Calculated properties

1. amorphous InGaZnO4 with a low mass density of 4.75 g cm⁻³, O atom (of a hydroxyl; neighbours Zn at 2.03 Å (which has 4 O), Zn at 2.09 Å (4 O), In at 2.15 Å (5 O); H at 0.980 Å; 0.98 Å from the defect) at interstitial H (charge +1; as a hydroxyl; nearest metals Zn at 2.4 Å, In at 2.5 Å, Zn at 2.8 Å, Zn at 2.9 Å and Ga at 3.2 Å), broadened by 1 eV, energy scale aligned to the experimental peak of ZnO: LAK with a full core hole on r2SCAN geometries (remark: such values missed their lab check; a learned potential made the glass; includes a lasting rearrangement of the glass) O K-edge absorption onset at a cross section of 0.25 Mb 533.57 eV, intensity-weighted mean energy of the O K-edge absorption (528–548 eV) 539.58 eV, energy position of peak 1 of 2 in the O K-edge X-ray absorption near-edge structure 535.5 eV, O K-edge NEXAFS peak energy (2nd peak out of 2) 538.4 eV